Calculated properties

Crystal	Case	Theory	Remark	Core-level C 1s binding-energy shift (relative to C bonded to 3 H and N in gaseous HNMe2) [eV]
SiO₂ (amorphous, 4.1 surface OH per nm²)	C atom (in C2H8N, which has no bond to the surface; bonded to 3 H and N; one of 2 alike) of reacted HNMe2 (turned into C2H8N (with H from the slab, with no bond to the surface)), coverage 0.69 per nm²	HSE06 ΔSCF on r2SCAN+rVV10 geometries	not checked against measurements; one small patch, and a learned potential made the glass; the surface is metastable, as it has a lower form; other products may be lower	0.83